| Formula | System | Theory | Remark | Intensity-weighted band center in the harmonic approximation [cm^-1] |
|---|---|---|---|---|
| α-cristobalite SiO₂(101) with a single-silanol density of 4.9 nm⁻² | band of the rock of CH3 bonded to Si (mixed with the antisymmetric Si-C stretch of CH3 bonded to Si; motion of the slab's own bonds; the 3rd highest in wavenumber of 3 such; 2 modes per cell) at the reacting site before the step O-SiMe3* + SiH2(NEt2)2 → O-SiH2(NEt2)* + SiMe3(NEt2) (earlier: SiMe3(NMe2) binds at O-H and loses NMe2 as HNMe2), 1.6 nm² per periodic cell | rev-vdW-DF2 | such values missed their lab check in r2SCAN+rVV10; less sure, as it couples to atoms that were held | 659 |